HSE06 run on GaInCr2O8 [P-3m1] finished: computed lowest direct band-gap energy E_dir = 2.143 eV, harmonic average of the effective mass of holes over crystal directions = 1.582 m_0
HSE06 run on Zn2LaBiO6 [R-3], +5.4% [11-20]/[1-100] shear strain finished: computed lowest direct band-gap energy E_dir = 3.379 eV, energy difference ΔE with respect to the unstrained lattice = 7.834 meV per atom, shear stress component = 3.272 GPa
HSE06 run on NaAlS2 [I-42d] finished: computed lowest direct band-gap energy E_dir = 4.809 eV
GW (G₀W₀@r²SCAN) run on Ga8As7Sb [I-42m] finished: computed lowest direct band-gap energy E_dir = 1.328 eV